First-principles data

HSE06@PBE gives InGa3Al2P6 (Cm) (+1.6% biaxial strain in the (100) plane) a computed lowest direct band-gap energy E_dir of 1.957 eV.
DFT (PBEsol) predicts that AgAuS (Cmcm) (under biaxial strain of -0.75% in the (001) plane) has a reciprocal of the direction-averaged inverse hole effective mass of 0.121 mₑ.
DFT (PBEsol) predicts that O6PbSn2Sr (P4/mmm) has a formation energy per atom of -1.9 eV atom⁻¹.
revTPSS predicts that LaIr5 (P6/mmm) has a density of states within about 0.2 eV of the Fermi energy of 1.277 states/eV per atom.